crystal; symmetry; case; theory; remark; result
2H-tungsten diselenide; P6_3/mmc, #194; N_Se-v_Se, 2H polytype, at the measured lattice, charge -1, C1 symmetry, local vibrational mode: the highest of 4; r²SCAN; the ground state's spin is unsure; harmonic ¹⁴N → ¹⁵N isotope shift for the defect N atom -19.8 cm-1
wurtzite gallium(III) nitride; -; S_N-Sc_Ga, charge +1, C3v symmetry, local vibrational mode: the 2nd highest of 2, mainly a stretch of Sc-S, in a phonon gap; r²SCAN; its lab check passed, but had no case like this; isotopic shift of the harmonic frequency on replacing the defect's ³²S with ³⁴S -7.9 cm-1
4H-SiC; P63mc; B on Si's site next to interstitial O, 4H polytype, charge -1, Cs symmetry, local vibrational mode: the 5th highest of 5, mainly a stretch of C-B, in a phonon gap; r²SCAN; its lab check passed, but had no case like this; "¹¹B→¹⁰B isotope shift of the harmonic frequency for the defect's B atom 13.6 cm-1; harmonic wavenumber shift on replacing ¹²C with ¹³C at a neighboring site 1.75 Å from the defect B atom -6.0 cm-1"